Calculated properties

At the DFT-PBEsol level, the (010) surface of NaBi2NbO6 in P21/c (12.1 Å film) shows a calculated smallest direct gap of 2.641 eV.
At the DFT-HSE06 level, a (010)-oriented surface of CsAsH2 in Cm, monoclinic (14.8 Å thin film) shows a calculated band gap of 2.50 eV.
At the DFT-PBEsol level, the (100) surface of CeTiGe in I4/mmm (8.0 Å film) shows a mean distance to the nearest neighbour of 2.747 Å, a distance between the film's outermost nuclei of 6.507 Å and a shortest distance between two atoms of 2.593 Å.
According to DFT-HSE06, a neutral Nb monovacancy (V_{Nb}) (14-fold site) in Nb3Ru4Al in P4/mmm, tetragonal (32-site supercell) has a density of states within about 0.4 eV of the Fermi level of 0.422 states/eV per atom.